DFT results

- a-InGaZnO4 at a low density of 5.24 g/cm³, Zn atom (bonded to 3 O; 3.87 Å from the defect) at interstitial H (charge -1; as H on metal; nearest metals Zn at 1.6 Å, Zn at 1.8 Å, Zn at 3.3 Å, Ga at 3.4 Å and Ga at 3.7 Å): HSE06 on r2SCAN geometries (remark: such values missed their lab check; a learned potential made the glass; usually not the lowest form at this charge) nuclear quadrupole coupling constant C_Q of ⁶⁷Zn 47.9 MHz